Computed values

According to DFT (r2SCAN), interfacial Ni in the Ir(111)/Al₂O₃(0001) coincidence interface (alpha polymorph of Al₂O₃, Al-terminated) (interfacial solute density of one atom per 0.77 nm², 3:1 surface cells in coincidence at 30°, Al₂O₃ side strained by -1.1% and -1.1%) (remark: not checked against measurements; an idealized interface, with no sites tried inside the Al2O3; the cell's two interfaces act on each other across the thin layer) has a free-surface segregation energy from a substitutional site in bulk Ir (negative if bound) (solute on the Ir fracture surface) of -0.26 eV. According to DFT (r2SCAN), Ru at the coherent interface of Ir(111) with Ru(0001) (solute coverage 1 atom per 0.77 nm², 1:1 coincidence cell, 0° rotation, Ru strained 0.5% and 0.5%) (remark: not checked against measurements; an idealized interface, with no sites tried inside the Ru; the conductor would break within itself first) has a free-surface segregation energy from a substitutional site in bulk Ir (negative if bound) (solute on the Ru fracture surface) of 1.48 eV. At the DFT (r2SCAN) level, Co at the Σ5 (001) twist grain boundary in fcc Ir (one solute atom per 0.74 nm²) (remark: not checked against measurements) shows a free-surface segregation energy from a substitutional site in bulk Ir (negative if bound) (solute at its most stable site on either fracture surface) of -0.25 eV.